r²SCAN + SOC predicts that orthorhombic GaTeBr (Cmc2_1, #36) has a valence spin splitting of 41 meV, a valence spin splitting coefficient α of 0.99 eV Å and a conduction spin splitting of 33 meV.

r²SCAN + SOC predicts that triclinic C34H26F2N10O4Pd (P-1, #2) has a valence spin splitting of 0.00 meV, a valence spin splitting coefficient α of 0.00 eV Å, a conduction spin splitting of 0.00 meV and a conduction spin splitting coefficient α of 0.00 eV Å.

r²SCAN + SOC gives Rb2SrPa2O7 (I4/mmm) a valence spin splitting of 0.00 meV, a valence spin splitting coefficient α of 0.00 eV Å, a conduction spin splitting of 0.00 meV and a conduction spin splitting coefficient α of 0.00 eV Å.

r²SCAN + SOC predicts that brushite (CaHPO4·2H2O) has a valence spin splitting of 2 meV and a conduction spin splitting of 0.00 meV.

r²SCAN + SOC predicts that monoclinic LiBaAlP2 (C2/m, #12) has a valence spin splitting of 0.00 meV, a valence spin splitting coefficient α of 0.00 eV Å, a conduction spin splitting of 0.00 meV and a conduction spin splitting coefficient α of 0.00 eV Å.

r²SCAN + SOC predicts that layered perovskite La2Ag2Ti3O10 has a valence spin splitting of 0.00 meV, a valence spin splitting coefficient α of 0.00 eV Å, a conduction spin splitting of 0.00 meV and a conduction spin splitting coefficient α of 0.00 eV Å.

r²SCAN + SOC predicts that monoclinic C2H10N2O12S4Zn3 (C2/c, #15) has a valence spin splitting of 0.00 meV, a valence spin splitting coefficient α of 0.00 eV Å, a conduction spin splitting of 0.00 meV and a conduction spin splitting coefficient α of 0.00 eV Å.

r²SCAN + SOC predicts that C13H16N2O3Pd (P-1) has a valence spin splitting of 0.00 meV, a valence spin splitting coefficient α of 0.00 eV Å, a conduction spin splitting of 0.00 meV and a conduction spin splitting coefficient α of 0.00 eV Å.

r²SCAN + SOC predicts that trigonal BaSrV4N8 (P-31m, #162) has a valence spin splitting of 0.00 meV, a valence spin splitting coefficient α of 0.00 eV Å, a conduction spin splitting of 0.00 meV and a conduction spin splitting coefficient α of 0.00 eV Å.

r²SCAN + SOC gives monoclinic BaPt4P6 (C2/c, #15) a valence spin splitting of 0.00 meV, a valence spin splitting coefficient α of 0.00 eV Å, a conduction spin splitting of 0.00 meV and a conduction spin splitting coefficient α of 0.00 eV Å.

r²SCAN + SOC gives orthorhombic NaAg2(HF2)F2 (Fmm2, #42) a valence spin splitting of 0.00 meV and a conduction spin splitting of 0.00 meV.

r²SCAN + SOC gives monoclinic Ca4AsI5 (C2/m, #12) a valence spin splitting of 0.00 meV, a valence spin splitting coefficient α of 0.00 eV Å, a conduction spin splitting of 0.00 meV and a conduction spin splitting coefficient α of 0.00 eV Å.